We ran HSE06 on BaCu2Sb2 [P4/nmm, tetragonal] and found that its D(E) averaged from about 0.4 eV below to about 0.4 eV above EF is 0.262 states/eV per atom.
When a neutral vacant Au site in Sr2AuBiO6 [C2/m, monoclinic] (50-atom cell) is calculated with DSH, the theoretical maximum gap around the Fermi energy is 1.889 eV, the theoretical gap between the highest occupied and lowest unoccupied levels is 1.135 eV, the total magnetic moment per cell is 3 μ_B and the largest local spin magnetic moment μ_spin is 0.767 μ_B.
We ran LDA on VPt12Pd3 [P4/mmm, tetragonal] and found that its D(E) averaged from about 0.4 eV below to about 0.4 eV above EF is 1.333 states/eV per atom.
When RhPt2Ge4 [C2/m, monoclinic] is calculated with SevenNet-0 (machine-learned potential), the average volume per atom is 17 Å³/atom.